Calculated properties

Within PBEsol, rock-salt TaC in Fm-3m is found to have a near-Fermi-level density of states (DOS, window half-width ≈ 0.2 eV) of 0.313 states/eV per atom and a ⟨vF⟩ of 9.595 10⁵ m/s.
PdNiSi in P6̄2m, hexagonal (+4.5% uniaxial strain parallel to [0001]) was studied in LDA, where its near-Fermi-level density of states (DOS, window half-width ≈ 0.2 eV) equals 0.271 states/eV per atom.
Within r²SCAN, SiGe in I-4m2 is found to have a near-Fermi-level density of states (DOS, window half-width ≈ 0.2 eV) of 0.339 states/eV per atom and a ⟨vF⟩ of 13.87 10⁵ m/s.
Au2In5 in I4/mmm (at 8 GPa) was studied in LDA, where its near-Fermi-level density of states (DOS, window half-width ≈ 0.2 eV) equals 0.426 states/eV per atom.
Within PBE, GaB3N2Sb2 in P3m1 is found to have a near-Fermi-level density of states (DOS, window half-width ≈ 0.2 eV) of 0.164 states/eV per atom.
Within RPBE, ReO3 in P6322 (-1.5% biaxial strain in the (0001) plane) is found to have a near-Fermi-level density of states (DOS, window half-width ≈ 0.2 eV) of 0.238 states/eV per atom, a strain energy Es of 5.348 meV/atom and an average in-plane stress (tensile positive) of -4.374 GPa.
Within PBEsol, Co₂PdNi₂ in R3̄m, rhombohedral is found to have a near-Fermi-level density of states (DOS, window half-width ≈ 0.2 eV) of 1.218 states/eV per atom, a degree of spin polarisation around EF of -73.02 % and a maximum spin magnetic moment on a single atom of 1.861 μB.
Au₂PdIn in P4/mmm, tetragonal ((001) plane strained biaxially by -2%) was studied in rSCAN, where its near-Fermi-level density of states (DOS, window half-width ≈ 0.2 eV) equals 0.382 states/eV per atom and its ⟨vF⟩ equals 7.885 10⁵ m/s.